DFT results

Co substituting for Al at the coincidence interface of RuAl(110) with Ta-terminated WC-type TaN(0001), one solute atom per 1.51 nm², matched at 6:10 surface cells, rotated by 24.7°, TaN strained by 1.6% and -0.5%
functional: r²SCAN
remark: not checked against measurements; an idealized interface, with no sites tried inside the TaN; its electronic state is unsure; the host has moments that may be an artifact; the conductor would break within itself first
segregation energy at the TaN fracture surface relative to substitutional solute in bulk RuAl (negative if favourable): 1.33 eV

cobalt substituted for aluminum at the coincidence interface of RuAl(110) and oxygen-terminated alpha-quartz SiO<sub>2</sub>(0001), one solute atom per 1.26 nm², matched at 10:6 surface cells, rotated by 0°, SiO2 strained by 1.1% and -1%
functional: r²SCAN
remark: not checked against measurements; an idealized interface, with no sites tried inside the SiO2; the partner has distorted; the host has moments that may be an artifact; the interface was relaxed in a higher electronic state; may depend strongly on the coverage; the conductor would break within itself first; the fracture surfaces are metastable; the bare oxygen-rich face may have a lower form
bulk-to-free-surface segregation energy of a substitutional solute, bulk RuAl to RuAl fracture surface (negative ⇒ segregation favoured): -0.43 eV

Al-site P at the commensurate RuAl(110)/TiN(111) heterointerface, N-terminated on the TiN side, one solute atom per 1.64 nm², matched at 13:21 surface cells, rotated by 11.3°, TiN strained by 1.7% and -1.2%
functional: r²SCAN
remark: not checked against measurements; an idealized interface, with no sites tried inside the TiN; the host has moments that may be an artifact
bulk-to-free-surface segregation energy of a substitutional solute, bulk RuAl to RuAl fracture surface (negative ⇒ segregation favoured): -0.64 eV